First-principles data

Within r²SCAN, CH2ClI (Pna21) is found to have a mh* (harmonic average over directions) of 2.716 m₀.

SrCd2H6 (C2/m) was studied in GLLB-SC, where its mh* (harmonic average over directions) equals 0.675 m₀.

Within GGA-PBEsol, Sn2MgPbSeS3 (Cm) (on the lattice of PbCdSn2SeS3) is found to have a mh* (harmonic average over directions) of 0.179 m₀.

Within rev-vdW-DF2, massicot (lead monoxide) (remark: doubtful) is found to have a mh* (harmonic average over directions) of 2.200 m₀.

Within DFT-LDA, C14H16Cl2N2O6 (P-1) (at 2 GPa) (remark: doubtful) is found to have a mh* (harmonic average over directions) of 3.695 m₀.

BiGaPt2Hf2 (P-4m2) was studied in vdW-DF3-opt1, where its mh* (harmonic average over directions) equals 0.366 m₀, its VRH shear modulus G equals 55.60 GPa, its isotropic Young's modulus in the Voigt–Reuss–Hill (VRH) scheme equals 147.7 GPa, its elastic stiffness c11 equals 226.1 GPa and its elastic stiffness c12 equals 89.56 GPa.

Al4GaP4As (R3m) was studied in TM, where its mh* (harmonic average over directions) equals 0.360 m₀ and its median ħω of optical transitions equals 4.726 eV.

C6H6N4O2 (P-1) (+1.5% biaxial strain in the (001) plane) was studied in HISS (remark: doubtful), where its mh* (harmonic average over directions) equals 4.661 m₀.

ZnBe4Te5 (I-4m2) was studied in r²SCAN, where its mh* (harmonic average over directions) equals 0.311 m₀ and its median ħω of optical transitions equals 5.509 eV.

Within r2SCAN+D3(BJ), NaNCO (Cmcm) (at 8 GPa) (remark: doubtful) is found to have a mh* (harmonic average over directions) of 3.171 m₀.

Within r²SCAN, C12H36Cl12O6S6Tc3 (P-1) (remark: doubtful) is found to have a mh* (harmonic average over directions) of 5.354 m₀.

Li4Rb3KTe4 (I4mm) (-1.5% biaxial strain in the (001) plane, other dimensions held) was studied in HISS (remark: doubtful), where its mh* (harmonic average over directions) equals 0.762 m₀.

Within r2SCAN+D3(BJ), SnGeO3 (P21/m) (remark: doubtful: it relaxed to a cell whose proportions differ from the given one's by over 8%) is found to have a mh* (harmonic average over directions) of 1.056 m₀.

ordered SrSe0.5Te0.5 (P4/nmm) was studied in r²SCAN, where its mh* (harmonic average over directions) equals 0.692 m₀.

ordered ZnS0.5Se0.5 (R3m) was studied in GLLB-SC, where its mh* (harmonic average over directions) equals 0.334 m₀.

ferrocene (C10H10Fe) (P21/c) (at 2 GPa) was studied in r2SCAN+D3(BJ) (remark: doubtful), where its mh* (harmonic average over directions) equals 9.062 m₀.

Within vdW-DF-C09, La2BaO4 (Cmcm) (+1.5% uniaxial strain along [100]) is found to have a mh* (harmonic average over directions) of 1.742 m₀.

Within GGA-PBEsol, LaRbS2 (R-3m) is found to have a mh* (harmonic average over directions) of 0.754 m₀.

Within r²SCAN, Al4Cu4Se7S (Imm2) is found to have a mh* (harmonic average over directions) of 0.486 m₀.

Nb2SbO7F (Cmmm) was studied in GGA-PBEsol, where its mh* (harmonic average over directions) equals 2.193 m₀.

IrNaS2 (P-3m1) was studied in DFT-LDA, where its mh* (harmonic average over directions) equals 0.858 m₀, its VRH shear modulus G equals 43.09 GPa, its isotropic Young's modulus in the Voigt–Reuss–Hill (VRH) scheme equals 110.3 GPa, its elastic stiffness c11 equals 188.9 GPa and its elastic stiffness c12 equals 67.27 GPa.

Within GGA-PBEsol, HfCdN2 (I41/amd) is found to have a mh* (harmonic average over directions) of 0.586 m₀ and a median ħω of optical transitions of 4.688 eV.

Li2O8IBr (I-4m2) was studied in r²SCAN (remark: doubtful), where its mh* (harmonic average over directions) equals 3.805 m₀.

Within r2SCAN+D3(BJ)-ATM, C10H8N2S2 (P21/c) (at 2 GPa) (remark: doubtful) is found to have a mh* (harmonic average over directions) of 1.125 m₀.

Within GGA-PBEsol, Ag2AlGaSe4 (I-4) (+0.8% biaxial strain in the (001) plane) is found to have a mh* (harmonic average over directions) of 0.220 m₀, a total energy per atom referenced to zero strain of 0.505 meV per atom and an average in-plane stress (tensile positive) of 0.433 GPa.

Within r²SCAN, GaMg2CuTe4 (I-42m) is found to have a mh* (harmonic average over directions) of 0.410 m₀.

Within GGA-PBEsol, YGaN2 (P3m1) is found to have a mh* (harmonic average over directions) of 2.060 m₀, a VRH shear modulus G of 38.89 GPa, an isotropic Young's modulus in the Voigt–Reuss–Hill (VRH) scheme of 106.3 GPa, an elastic stiffness c11 of 196.8 GPa and an elastic stiffness c12 of 86.69 GPa.

Within r2SCAN+rVV10, C6H4ClNO2 (P-1) is found to have a mh* (harmonic average over directions) of 3.020 m₀.

Within DFT-LDA, MoCl6 (P-31m) (at 1 GPa) is found to have a mh* (harmonic average over directions) of 1.946 m₀.

Within BLYP, Os2Sb2TeS (P-1) is found to have a mh* (harmonic average over directions) of 0.693 m₀.

zinc-blende magnesium selenide (+3.38% shear strain between [001] and [110]) was studied in GLLB-SC, where its mh* (harmonic average over directions) equals 0.660 m₀.

Within r2SCAN+D3(BJ), CdMg2I6 (C2/m) (at 8 GPa) is found to have a mh* (harmonic average over directions) of 0.708 m₀.